1. cluster of 4 Mg atoms on the clean rutile TiO2(110) surface, most stable horizontal arrangement: r2SCAN+rVV10 (remark: depends on the slab's thickness) d_min(Mg-Mg) in the cluster 3.08 Å, shortest distance to a surface O atom 2.01 Å, net Bader charge of the cluster 4.82 e, sum of the Hirshfeld spin moments of the cluster atoms 0.8 Bohr magnetons, energy to detach the cluster from the support with its shape held frozen (positive if bound) 8.90 eV
2. adsorbed Mg cluster of size n = 5 on Ru(0001), most stable 3D or vertical isomer: r2SCAN+rVV10 (remark: the program warned about an electronic state) d_min(Mg-Mg) in the cluster 2.98 Å, shortest distance to a surface Ru atom 2.62 Å, net Bader charge of the cluster 3.97 e, sum of the Hirshfeld spin moments of the cluster atoms 0.0 Bohr magnetons, energy to detach the cluster from the support with its shape held frozen (positive if bound) 10.20 eV
3. Mg_4 on NH-terminated TiN(111), NH filling every site of the next N layer, most stable 3D or vertical isomer: r2SCAN+rVV10 (remark: an idealized termination) d_min(Mg-Mg) in the cluster 2.93 Å, shortest distance to a surface N atom 2.06 Å, net Bader charge of the cluster 3.25 e, sum of the Hirshfeld spin moments of the cluster atoms 0.6 Bohr magnetons, energy to detach the cluster from the support with its shape held frozen (positive if bound) 5.10 eV
4. 4-atom Mg cluster on CH3-terminated Si(111), with one CH3 per top-layer Si atom, most stable horizontal arrangement: r2SCAN+rVV10 d_min(Mg-Mg) in the cluster 3.09 Å, shortest distance to a surface H atom 3.16 Å, net Bader charge of the cluster 0.15 e, sum of the Hirshfeld spin moments of the cluster atoms 0.0 Bohr magnetons, energy to detach the cluster from the support with its shape held frozen (positive if bound) 0.52 eV
5. 5-atom Mg cluster on β-Si3N4(10-10) with 4.5 NH2 and 4.5 NH per nm², most stable 3D or vertical isomer: r2SCAN+rVV10 d_min(Mg-Mg) in the cluster 2.84 Å, shortest distance to a surface N atom 2.17 Å, sum of the Hirshfeld spin moments of the cluster atoms 0.0 Bohr magnetons, energy to detach the cluster from the support with its shape held frozen (positive if bound) 2.55 eV
6. 5-atom Mg cluster on α-cristobalite SiO2(101) at 4.9 F nm⁻², most stable 3D or vertical isomer: r2SCAN+rVV10 d_min(Mg-Mg) in the cluster 2.95 Å, shortest distance to a surface F atom 3.29 Å, net Bader charge of the cluster 0.19 e, sum of the Hirshfeld spin moments of the cluster atoms 0.1 Bohr magnetons, energy to detach the cluster from the support with its shape held frozen (positive if bound) 0.37 eV